First-principles data

3R-silver indium oxide, (0001) plane strained biaxially by +3.6% | DFT-PBEsol | E(ε) − E(0): 20.46 meV atom⁻¹ | mean in-plane stress (negative in compression): 6.089 GPa